## interface between Cu (001) and MgO (001)
r2SCAN+rVV10 results
interfacial spacing d: 2.56 Å

## interface between Ni (111) and tetragonal zirconia-type ZrO2 (001)
r2SCAN+rVV10 results
interfacial spacing d: 1.68 Å

## interface between W (110) and ThO2 (110)
r2SCAN+rVV10 results
interfacial spacing d: 2.19 Å

## Cu(111) on KTaO3(110) (cubic perovskite structure)
r2SCAN+rVV10 results
interfacial spacing d: 1.72 Å

## interface between W (110) and NaF (110)
r2SCAN+rVV10 results
interfacial spacing d: 2.36 Å

## interface between Ni (001) and rutile-type TiO2 (110)
r2SCAN+rVV10 results
interfacial spacing d: 1.37 Å

## Cu(001) on CaTiO3(001) (orthorhombic perovskite structure)
r2SCAN+rVV10 results
interfacial spacing d: 1.78 Å

## interface between In (101) and Mg-terminated KMgF3 (001)
r2SCAN+rVV10 results
interfacial spacing d: 3.09 Å

## interface between TiAl (101) and BaO-terminated BaZrO3 (001)
r2SCAN+rVV10 results
interfacial spacing d: 2.69 Å

## interface between Al (001) and Li-terminated LiAlO2 (101)
r2SCAN+rVV10 results
interfacial spacing d: 1.60 Å

## interface between Ag (001) and CeO2 (110)
r2SCAN+rVV10 results
interfacial spacing d: 2.47 Å

## Sn(100) on AlF3(11−20) (rhombohedral trifluoride structure)
r2SCAN+rVV10 results
interfacial spacing d: 2.60 Å